DFT results

DFT (r2SCAN) gives a Bi-on-Se substitution (site 1 of 2) in a sheet of Sb2Se3 (1 in 18) (remark: doubtful: it includes the strain energy of another functional's geometry) a substitution energy of 1.54 eV.